Computed values

Sc3BeB5 in P-62m by DFT (r2SCAN) → rigidity modulus 168 GPa, elastic modulus 381 GPa
MnCo₄ (011̄5) surface in #166 by DFT (r2SCAN) → surface energy σ 2.3 J/m²
Pa₂BeB₁₀ in #65 by DFT (r2SCAN) → ΔH_f -0.5 eV atom⁻¹
Ca₃NdTbTe₂Se₃ in #160 by r2SCAN+rVV10 → spectral width of the transparent region above the lowest plasmon frequency 0.00 eV, photon-energy span of the hyperbolic band 0.52 eV, chroma C* 6, CIELAB L* 49, redness (a*) 3, b* 5